Computed values

Formula	Case	Method	Remark	Result
adsorbed bismuth cluster of 5 atoms on clean TaC(100)	most stable isomer lying flat on the surface	r2SCAN+rVV10	-	shortest Bi-Bi distance in the cluster 2.96 angstrom; minimum distance to surface C atoms 2.30 angstrom; Bader net charge on the supported cluster (positive = electron-deficient) -0.43 e; Hirshfeld-partitioned net spin moment on the supported cluster 0.0 μB; E_adh (vs. isolated cluster at its as-adsorbed geometry, positive if bound) 8.83 eV
4-atom bismuth cluster supported on hydroxylated α-Al2O3(0001) bearing 15.3 bridging OH per square nanometre	most stable isomer lying flat on the surface	r2SCAN+rVV10	the flat form isn't level	shortest Bi-Bi distance in the cluster 2.94 angstrom; minimum distance to surface O atoms 2.98 angstrom; Bader net charge on the supported cluster (positive = electron-deficient) 0.08 e; Hirshfeld-partitioned net spin moment on the supported cluster 0.1 μB; E_adh (vs. isolated cluster at its as-adsorbed geometry, positive if bound) 0.87 eV
Bi4/Ag(111)	most stable isomer lying flat on the surface	r2SCAN+rVV10	-	shortest Bi-Bi distance in the cluster 3.09 angstrom; minimum distance to surface Ag atoms 2.94 angstrom; Bader net charge on the supported cluster (positive = electron-deficient) 0.35 e; Hirshfeld-partitioned net spin moment on the supported cluster 0.0 μB; E_adh (vs. isolated cluster at its as-adsorbed geometry, positive if bound) 5.75 eV